Simulation summary

We ran the study of adsorption in HSE06 (starting from r2SCAN's structures) on the (001) surface of AuHf30SbC15TeBr28 [Cm] and found that its adsorption energy of H by HSE06 is 0.03 eV, its adsorption energy of OH by HSE06 is -0.14 eV and its adsorption energy of H less that of OH by HSE06 is 0.17 eV.
We ran PBEsol on InSbSn4 [P3m1] and found that its formation energy is 0.01 eV/atom.
When Ba4Bi6O19 [I23] is calculated with r2SCAN, the magnetic moment is 0.00 μB/atom.
When Cu2O7Ti3 [P-1] is calculated with HSE06, the calculated band gap is 2.28 eV.
When ClI2Sc [C2/m] is calculated with r2SCAN+rVV10, the shear modulus is 7 GPa and the Young's modulus is 17 GPa.
We ran r2SCAN on Co2GaN3 [Imm2] and found that its largest atomic moment is 1.56 μB, its magnetisation is 0.00 T, its size of the spin polarisation at Fermi level is 0.00 % and its lead of parallel spins over the best other order is -158 meV per magnetic atom.
When AsCo2Mn [Fm-3m] is calculated with r2SCAN, the density is 8.72 g/cm³, the energy above competing phases is 60 meV/atom, the cohesive energy is 4.08 eV/atom and the states at Fermi level is 0.28 per eV per atom.
We ran HSE06 with spin-orbit coupling where it matters, over all directions on SrSO4 [P21/c] (carriers: electrons) and found that its electron effective mass is 0.48 m_e.
We ran r2SCAN on CNRe4 [P-6m2] and found that its formation energy is -0.07 eV/atom.
When Al7Fe35Ga2Si26 [R-3] is calculated with r2SCAN, the density is 6.87 g/cm³, the energy above competing phases is 23 meV/atom and the states at Fermi level is 0.26 per eV per atom.
We ran r2SCAN on OY3 [P6_322] and found that its calculated band gap is 0.00 eV.
We ran HSE06 on IrLiO6Sr2 [I4/m] and found that its calculated band gap is 0.36 eV.
When the (11-22) surface of PbCoMnF6 [P312] is calculated with r2SCAN, the surface energy is 0.42 J/m2.
When Ag2BeS4Sn [I-4] is calculated with r2SCAN, the electronic permittivity by r2SCAN is 6.65.
When MgPtSi [P-62m] is calculated with r2SCAN, the volume is 15.9 Å³/atom.
We ran r2SCAN+rVV10 on RbTaW4S10 [Amm2] and found that its density is 5.78 g/cm³, its energy above competing phases is -18 meV/atom and its cohesive energy is 5.66 eV/atom.
We ran r2SCAN+rVV10 on GeSb6 [R-3m] and found that its density is 6.96 g/cm³, its cohesive energy is 2.88 eV/atom and its states at Fermi level is 0.474 per eV per atom.
We ran rev-vdW-DF2 on MgSbTe2I [P321] and found that its calculated band gap is 0.80 eV.
We ran r2SCAN+rVV10 on LiNSr [P4/mmm] and found that its formation energy is -0.48 eV/atom.
When LaAu3O6 [C2/c] is calculated with HSE06, the calculated band gap is 2.88 eV.
We ran PET-MAD, on structures that it relaxed and DFT didn't on the (101) surface of ScCoSi [Pnma] (remark: on (101), next to Co, Sc and Si) and found that its barrier to splitting gaseous N2 by a learned potential, which relaxed the structures is 0.70 eV and its energy of N2's fragments side by side by a learned potential, which relaxed the structures is -0.03 eV.
We ran r2SCAN on BFe4Pd4(101) [I4/mmm] and found that its adsorption energy of O by r2SCAN is -0.55 eV.
We ran DD-r2SCANH with spin-orbit coupling on CuSbSr3Te2 [P6_3/mmc] and found that its excess of the least direct gap over the band gap by DD-r2SCANH is 0.83 eV.
When Ca5Ga18La6O6S36Se [P1] is calculated with HSE06, the volume is 22.2 Å³/atom.